Calculated properties

Crystal  Space group  Case  Theory  Result
RbTi5O4Te2  P4/mmm  -  PBEsol  formation energy -2.08 eV per atom
NiHg4  Im-3m  -  r2SCAN+rVV10  magnetic moment 0.00 μB per atom
Ca5Pt3(10-12) surface  P63/mcm  -  r2SCAN  surface energy 0.67 J/m²
LaPd6ThSe4S4  P23  -  r2SCAN  density 7.29 g/cm³; energy above competing phases 39 meV/atom; cohesive energy 4.56 eV/atom; states at Fermi level 0.23 per eV per atom
Sc2O2S  P21/m  -  r2SCAN  density 3.49 g/cm³; energy above competing phases 54 meV/atom; cohesive energy 6.62 eV/atom
MgTaN2  I41/amd  -  r2SCAN+rVV10  formation energy -1.36 eV per atom
Bi2TiO5(11-5) surface  P21  -  r2SCAN  surface energy 0.68 J/m²
Pb12O17  P2/m  -  PBEsol  mean surface energy of the equilibrium shape 0.30 J/m²; share of the equilibrium shape on its main form of face 40 %; flatness of the equilibrium shape 1.21; elongation of the equilibrium shape 2.52; sphericity of the equilibrium shape 0.75; formation energy of a 5 nm particle -0.963 eV per atom
Sr8O7  Cmme  -  r2SCAN+rVV10  density 4.82 g/cm³; energy above competing phases 58 meV/atom; cohesive energy 5.15 eV/atom; states at Fermi level 0.05 per eV per atom
CsAg7Bi8F32  P4/mmm  -  r2SCAN0  density 7.06 g/cm³; energy above competing phases 36 meV/atom
TiFeSi  P-62m  (131) surface, slab: large  RPBE  adsorption energy of H by RPBE -0.93 eV
ordered CdI1.5Br0.5(010) surface  Cmc21  -  r2SCAN  surface energy 0.02 J/m²
Cd2GeS4  I-42m  -  HSE06+D3  magnetic moment 0.00 μB per atom
TiFeOs2Al2  Cmmm  (100) surface  r2SCAN  surface energy 2.24 J/m²
Cd6Te5S  P3m1  -  r2SCAN+rVV10  formation energy -0.54 eV per atom
YCrWO6(310) surface  Pna21  on: cation  r2SCAN  adsorption energy of H2O on a metal or metalloid ion -1.48 eV; adsorption energy of NH3 on a metal or metalloid ion -1.60 eV; adsorption energy of H2O on a metal or metalloid ion less that of NH3 0.12 eV
ScTiCo2Si2(001) surface  P21/m  -  r2SCAN  work function 3.22 eV
antiperovskite Ni3InN(100) surface  -  slab: large  BEEF-vdW, on RPBE's structures  adsorption energy of H by BEEF-vdW -0.20 eV
Cs2AgVSe2S2  Fdd2  -  r2SCAN  formation energy -1.12 eV per atom
TaRh4In3(001) surface  Pmmn  -  RPBE  adsorption energy of H by RPBE -0.12 eV; adsorption energy of S by RPBE -0.66 eV; adsorption energy of H less that of S by RPBE 0.54 eV
ordered LiMg0.3Zn0.7N(010) surface  Pmn21  -  r2SCAN  surface energy 1.20 J/m²
La3AlN  P63/mmc  -  r2SCAN  magnetic moment 0.00 μB per atom
Cs2Pd3S4  Fmmm  -  PBEsol  bulk modulus 23 GPa
Ni8Cu3ZnGa2Ge5  Pm  -  r2SCAN  bulk modulus 154 GPa